formula, space group, case, functional, remark, result
rhombohedral perovskite CuLaO3, -, uniaxial strain ∥ [11-20]: +2%, GGA-PBEsol, -, electronic density of states near the Fermi level (within about 0.2 eV) 0.262 states/eV per atom; ΔE vs. the undeformed cell 1.677 meV/atom; uniaxial tensile stress (negative in compression) 2.769 GPa
orthorhombic Au2GaSn2, Cmc2_1, -, r²SCAN, -, electronic density of states near the Fermi level (within about 0.2 eV) 0.246 states/eV per atom
Pd5ZnBi, P4/mmm, "+3% biaxial strain in the (001) plane, other dimensions held", r2SCAN+rVV10, doubtful, electronic density of states near the Fermi level (within about 0.2 eV) 0.613 states/eV per atom
Pt2GeSi2, P63/mmc, -, HSE, -, electronic density of states near the Fermi level (within about 0.2 eV) 0.240 states/eV per atom
orthorhombic Cd2Ni3Pt3, Pmmm, FM spin arrangement, TASK, -, electronic density of states near the Fermi level (within about 0.2 eV) 0.651 states/eV per atom; spin polarisation near the Fermi level -50.84 %; maximum spin magnetic moment on a single atom 0.760 μ_B
orthorhombic NiPt2, Cmcm, at the lattice parameters of Ir2Ni, BLYP, -, electronic density of states near the Fermi level (within about 0.2 eV) 1.433 states/eV per atom; spin polarisation near the Fermi level -40.40 %; maximum spin magnetic moment on a single atom 0.663 μ_B
rhombohedral CoNi2O6Ta, R3, -, AM05, -, electronic density of states near the Fermi level (within about 0.2 eV) 0.715 states/eV per atom; spin polarisation near the Fermi level -80.53 %; maximum spin magnetic moment on a single atom 2.670 μ_B
monoclinic Ag4Sn, C2/m, ε_biax = +3.6% in the (100) plane, PBEsol+D3(BJ), -, electronic density of states near the Fermi level (within about 0.2 eV) 0.271 states/eV per atom
PbCu2O3, Cmmm, on the lattice of CaCu2O3, HISS, -, electronic density of states near the Fermi level (within about 0.2 eV) 0.212 states/eV per atom
LiMgLa2Rh2Si4, C222, -, TM, -, electronic density of states near the Fermi level (within about 0.2 eV) 0.628 states/eV per atom
cubic CMn4, Pm-3m, at the lattice parameters of Mn4N, r²SCAN, -, electronic density of states near the Fermi level (within about 0.2 eV) 1.032 states/eV per atom; spin polarisation near the Fermi level -19.27 %; elastic stiffness constant C44 47.61 GPa; maximum spin magnetic moment on a single atom 4.068 μ_B
CrCo2Ge, P4/mmm, +1.6% biaxial strain in the (110) plane, PBEsol+SOC, -, electronic density of states near the Fermi level (within about 0.2 eV) 0.540 states/eV per atom; maximum spin magnetic moment on a single atom 2.074 μ_B; maximum absolute m_orb over all atomic sites 0.021 μ_B
SnAu2SbBi2, Cm, at 2 GPa, r²SCAN, "doubtful: the k-mesh, or the interpolation on it, may be too coarse", electronic density of states near the Fermi level (within about 0.2 eV) 0.341 states/eV per atom
hexagonal GaP2Zr6, P-62m, ε_biax = -1.5% in the (0001) plane, GGA-PBEsol, -, electronic density of states near the Fermi level (within about 0.2 eV) 0.457 states/eV per atom; ΔE vs. the undeformed cell 6.986 meV/atom; average in-plane stress (tensile positive) -3.928 GPa
monoclinic Co3Ge2Ni3Si2, Cm, -, HSEsol, -, electronic density of states near the Fermi level (within about 0.2 eV) 0.450 states/eV per atom
cubic CoGeIrSc, F-43m, external pressure of 15 GPa, SCAN+rVV10, -, electronic density of states near the Fermi level (within about 0.2 eV) 0.262 states/eV per atom; Fermi velocity averaged over the Fermi surface 5.448 10⁵ m/s; spin polarisation near the Fermi level 85.94 %; maximum spin magnetic moment on a single atom 1.283 μ_B